Calculated properties

Formula  Space group  Case  Method  Calculated bandgap [eV]  experiment
perovskite BiInO₃  Pna2₁  -0.8% uniaxial strain along [010]  DFT-r2SCAN  3.43  -
ordered Sn₀.₇₅Si₀.₂₅  Imm2  at 1 GPa  SOGGA  0.00  -
CaAuAs  P63mc  -  DFT-HSE06  0.00  -
ordered Ga₀.₅Al₀.₅Te  P-6m2  -  vdW-DF-C09  0.41  -
CoGeO₃  R32  no spin  DFT-HSE06  0.00  -
Y4Sn3Si5  C2  -  DFT-r2SCAN  0.00  -
GeS2  P42/nmc  at 4 GPa  r²SCAN50  5.19  GeS2 (phase not stated) at ambient pressure: band gap 3.4 eV
Fe-Pt-Ni compound Fe₅Pt₄Ni  Pmmm  -  HSEsol  0.00  -
CaMg5As4  P-3m1  +1% biaxial strain in the (0001) plane  DFT-r2SCAN  1.40  -
gold niobium telluride (Au₃NbTe₄)  P-42m  -  B3PW91  0.36  -
GaInPSb  P3m1  -  r²SCAN+SOC  0.00  -
CH₈N₄O₄Te  P-1  +1% biaxial strain in the (100) plane  rVV10  2.39  -
MoS₄Se₂Sn₂  P-3m1  -  r²SCAN+rVV10  0.00  -
Bi2Se3  P-3m1  -  r²SCAN+D3(BJ)  0.76  Bi2Se3 (tetradymite, R-3m): band gap 0.27 eV (298 K)
calcium chromium tantalum oxide (Ca₂CrTaO₆)  C2/m  -  DFT-HSE06  3.85  -
Bi₄SSeTe₄  R3m  -  rev-vdW-DF2  0.15  -